First-principles data

Hf2Sn3S4Se6 in P3m1 was studied in HSE06+D3(BJ), where its calculated E$_g$ equals 1.1 eV.
Within MS-B86bl, tetragonal Pt$_2$NiGa in P4/mmm, tetragonal is found to have a volume per atom of 14 Å³/atom.
Within DFT (PBEsol), tetragonal FePd$_2$Ag in P4/mmm, tetragonal is found to have an orbital moment of the most magnetic element of 0.065 μ_B.
Within hybrid DFT (HSE06), tetragonal URhGa$_5$ in P4/mmm, tetragonal is found to have a DOS near E$_F$ (about ±0.2 eV) of 0.337 states/eV per atom.
Within MACE-MPA-0 (machine-learned potential), Ta3As4 in I4/mmm (remark: without LO-TO splitting) is found to have a highest optical phonon frequency at Γ of 240 cm⁻¹.
tetragonal Zn$_4$SSe$_2$Te in P$\bar{4}$m2, tetragonal was studied in DFT (PBEsol), where its bulk modulus K equals 64 GPa.
Within DFT (LDA), monoclinic In$_3$Ga$_2$As$_2$Sb$_3$ in C2, monoclinic (remark: doubtful: it includes the strain energy of another functional's geometry) is found to have an E$_f$ of -0.1 eV atom⁻¹.
PtAg3Cu4 in Pmm2 (+0.75% biaxial strain in the (010) plane) was studied in SevenNet-0 (machine-learned potential), where its volume per atom equals 15 Å³/atom.
Within MACE-MPA-0+D3(BJ) (machine-learned potential), trigonal Hf$_3$PtS$_7$Se in P3m1, trigonal is found to have a volume per atom of 21 Å³/atom.
trigonal La$_2$GeBr$_2$ in P$\bar{3}$m1, trigonal was studied in rev-vdW-DF2 (remark: without LO-TO splitting), where its highest optical phonon frequency at Γ equals 179 cm⁻¹.
Within DFT (r2SCAN), monoclinic NiVO$_4$ in C2/m, monoclinic (uniaxial strain ∥ [010]: +3%) is found to have a largest V–ligand distance in the first coordination shell of 1.703 angstrom and an average Poisson strain of -0.992 %.
Within DFT (r2SCAN), Sr2ScBiO6 in Fm-3m is found to have a volume per atom of 14 Å³/atom.
MnP-type MoAs (uniaxial strain ∥ [010]: -0.75%) was studied in DFT (r2SCAN), where its volume per atom equals 16 Å³/atom.
Within OFR2, Ti3PtAu2 in P4/mmm is found to have a calculated E$_g$ of 0.0 eV.
orthorhombic Ag$_2$SnSiTe$_4$ in Fmm2, orthorhombic was studied in PET-MAD-S 1.6 (machine-learned potential), where its volume per atom equals 32 Å³/atom.
Within LAK, MgYCu2 in P63/mmc (at 5 GPa) is found to have a calculated E$_g$ of 0.0 eV.
Rb2LiMnH6 in P-3m1 was studied in MS-B86bl, where its E$_f$ equals -0.2 eV atom⁻¹.
trigonal CoNi$_3$SiGe in P3m1, trigonal (at p = 3 GPa) was studied in DFT (r2SCAN), where its DOS near E$_F$ (about ±0.2 eV) equals 0.552 states/eV per atom.
orthorhombic FeSnPb in Ima2, orthorhombic (spin polarization neglected) was studied in r2SCAN+rVV10, where its calculated E$_g$ equals 0.0 eV.
orthorhombic MnZnF$_4$ in P2$_1$2$_1$2, orthorhombic was studied in r2SCANh, where its highest spin magnetic moment among all atomic sites equals 4.451 μ_B.
Within DFT (LDA), cubic Nb$_3$Sn is found to have a DOS near E$_F$ (about ±0.2 eV) of 1.496 states/eV per atom.
Within DD-RSH-CAM, cubic BaHfPb$_2$O$_6$ in F$\bar{4}$3m, cubic is found to have a photon energy at which the absorption coefficient reaches 10 μm⁻¹ of 5.736 eV, a 589 nm reflectivity of 13.12 %, a real refractive index (589 nm) of 2.135, an absorption index k at 589 nm of 0.000, a real refractive index (193 nm) of 2.850 and an absorption index k at 193 nm of 1.026.
monoclinic ordered Ta$_{1.5}$Nb$_{0.5}$O$_5$ in Cm, monoclinic (-1.6% isotropic strain within the (001) plane) was studied in hybrid DFT (HSE06), where its largest O–ligand distance in the first coordination shell equals 2.219 angstrom and its lattice strain perpendicular to the (001) planes equals 1.054 %.
Within rVV10, rhombohedral CBrAs in R3m, rhombohedral (-1% isotropic strain within the (0001) plane) (remark: doubtful) is found to have a conduction-band effective mass of 0.95 m0.